* Te2O2SeS (space group Pm): rVV10 (remark: doubtful: the cell and its end members may not have kept one structure) TeOSe–TeOS mixing energy (P21/m endmembers as reference) 2.282 meV atom⁻¹